amorphous InGaZnO4 of low density (4.75 g/cm³), O atom (bonded to 1 In and 2 Ga; 3.92 Å from the defect) at an O vacancy holding one H (charge -1; as H on metal; the missing O was bonded to 2 In and 1 Zn; nearest metals In at 1.4 Å, In at 2.4 Å, Zn at 2.6 Å, Ga at 3.1 Å and In at 3.7 Å) by r2SCAN (remark: such values missed their lab check; a learned potential made the glass; metals trap two of the electrons, and in HSE06 such forms are almost never as stable as charge +1) -> ¹⁷O quadrupolar coupling constant C_Q 5.47 MHz, asymmetry parameter η of the electric field gradient tensor 0.56